DFT results

DFT-r2SCAN predicts that near-interfacial V_O defect containing 2 added F atoms, a-HfO₂ on a-InGaZn₄O₇ (d_int = 1.8 Å (in a-InGaZn₄O₇, from interface #1)) (remark: one site in one model; shallow levels aren't counted) has a stable charge state across the a-InGaZn₄O₇ band gap of 0.00 e.